DFT results

non-crystalline In–Ga–Zn oxide with [In]:[Ga]:[Zn] = 3:1:1, In atom (bonded to 5 O; 3.66 Å from the defect) at an O vacancy with one H 3.4 Å away (charge -1; as H on metal; the missing O was bonded to 2 In, 1 Ga and 1 Zn; the metals nearest to the vacant site are In at 1.9 Å, In at 1.9 Å, In at 2.5 Å, Zn at 2.5 Å and Ga at 3.3 Å) / r2SCAN (remark: not checked against measurements; a learned potential made the glass; metals trap two of the electrons, and in HSE06 such forms are almost never as stable as charge +1; without the cell's charged background, about 0.2 eV higher per unit of positive charge; with the core hole its sign may differ) / initial-state indium 1s core-electron binding energy minus its mean value in the film without defects: 0.27 eV / defect-induced initial-state shift in the In 1s binding energy of the same atom: -0.19 eV
H interstitial near the interfaces of ZrO2 on SiO2 on Si(001), located 1.0 Å into the amorphous ZrO2 film from interface 3, the second SiO2/ZrO2 interface, attached to 1 O at charge +1 and to 2 Zr at charge -1 / r2SCAN (remark: one site in one model; not converged with the cell's size; its depth differs with its charge; the same calculation in HSE06 missed its lab check) / Fermi energy relative to the Si VBM at which charge states +1 and -1 are equally stable: 0.14 eV
amorphous In-Ga-Zn oxide (In:Ga:Zn = 1:3:6), Zn atom (bonded to 4 O; 3.90 Å from the defect) at interstitial H (charge +1; as a hydroxyl; nearest metals Zn at 2.4 Å, Zn at 2.4 Å, Zn at 2.5 Å, In at 2.8 Å and Ga at 2.8 Å) / r2SCAN (remark: not checked against measurements; a learned potential made the glass; includes a lasting rearrangement of the glass; without the cell's charged background, about 0.2 eV higher per unit of positive charge; with the core hole its sign may differ) / initial-state zinc 1s core-electron binding energy minus its mean value in the film without defects: 0.53 eV / defect-induced initial-state shift in the Zn 1s binding energy of the same atom: 0.28 eV
α-PbO2-type TiO2 with 1 Sr and 2 Ta both substituting for Ti per 16 formula units, relaxed to zero stress, lowest-energy configuration sampled / r2SCAN+rVV10 (remark: this method missed its lab check; the rutile cell can't hold a distortion that may lower it; the α-PbO2-type cell is partly reconstructed; these methods wrongly put other TiO2 phases below rutile; the α-PbO2-type cell's phonons weren't tested) / ΔE_tot w.r.t. the rutile-type phase: -64.4 meV per formula unit